Calculated properties

When V_O near the a-Hf₀.₅Zr₀.₅O₂/a-SiO₂ interface (in the amorphous Hf₀.₅Zr₀.₅O₂, 1.2 Å away from interface 1) is calculated with HISS (remark: one site in one model; shallow levels aren't counted; a nearby site is lower; a lower state of another sort isn't counted; a lower structure may be missing), the preferred charge state for a Fermi level at the valence band top of amorphous Hf₀.₅Zr₀.₅O₂ is 2 e and the charge state of lowest formation energy at the conduction band minimum of amorphous Hf₀.₅Zr₀.₅O₂ is 0.00 e.